bare Rh(111), surface Rh atom (bonded to 9 Rh, and to Cu of the adsorbate; level with the adsorbate-free surface's top heavy atom; one of 3 alike) beside the adsorbed product of the step Cu(acac)2 → Cu(acac)* + acac*, coverage 1.01 per nm² by RPBE ΔSCF on r2SCAN+rVV10 geometries (remark: its lab check passed, but had no case like this; the product may have lower forms) -> core-level Rh 3d5/2 binding energy (from the Fermi level, calibrated to one measured line) 306.88 eV, core-level Rh 3d5/2 binding-energy shift (relative to the substrate's own line) -0.34 eV